Computed values

Crystal  Space group  Case  Theory  Remark  Largest principal value of the r2SCAN+U BTE lattice thermal conductivity tensor at 100 K [W m⁻¹ K⁻¹]  Directionally averaged isotopically pure lattice thermal conductivity κ_lat at 100 K from the Boltzmann transport equation with r²SCAN+U [W m⁻¹ K⁻¹]  Lattice thermal conductivity along the a axis at 100 K from the Boltzmann transport equation with r2SCAN+U [W m⁻¹ K⁻¹]  κ_lat,b (100 K, BTE, r²SCAN+U) [W m⁻¹ K⁻¹]  r²SCAN+U Boltzmann transport lattice thermal conductivity κ_lat along [001] at 100 K [W m⁻¹ K⁻¹]
CuO  C2/c  temperature: 100  r2SCAN+U  without scattering by spins  353.43  311.99  347.67  259.62  174.66